Calculated properties

Crystal; System; Method; Remark; out-of-plane IR intensity per cell [km/mol]
H–Si(100)(2×1) with one Si–H bond per dimer atom; "band of the bend of CH bonded to two C and Hf (mixed with the C-C stretch of CH bonded to two C and Hf; the 4th highest in wavenumber of 6 such; 2 modes per cell) at the reacting site after the step Si-H* + HfCp(NMe2)3 → Si-Hf(C5H5)(NMe2)2* + HNMe2, 1.2 nm² cell"; rev-vdW-DF2; "not checked against measurements; the product may have lower forms"; 8.1
amorphous SiO2 surface with 4.1 OH groups per nm²; band of the antisymmetric Si-O stretch of O bonded to two Si (one mode per cell) at the reacting site before the step O-H* + O-SiCl3* → (O)2SiCl2* + HCl (earlier: SiCl4 binds at O-H and loses Cl as HCl), 1.5 nm² cell; r2SCAN+rVV10; "not checked against measurements; one small patch, and a learned potential made the glass"; 200